First-principles data

With DFT-r2SCAN, we obtain for the Ca-F pair (Ca_Zr–F_O) in baddeleyite (O2Zr) (charge -1, on the O site with 3 Zr at 2.05 to 2.16 Å) a Bader effective charge of an individual Zr atom at a distance of 4.1 Å from the defect center of 2.64 e.